DFT results

rSCAN gives hexagonal Pt7Si4 (P-6m2, hexagonal) a formation enthalpy of -0.41 eV per atom. r2SCAN+rVV10 gives orthorhombic In2GaTe2Se (Immm, orthorhombic) (remark: doubtful: it includes the strain energy of another functional's geometry) a formation enthalpy of -0.38 eV per atom. DFT-PBEsol gives trigonal InGaSb2 (P3m1, trigonal) a formation enthalpy of -0.07 eV per atom. DFT-PBEsol gives Li5ZrNAs2 (P4/mmm) a formation enthalpy of -0.79 eV per atom.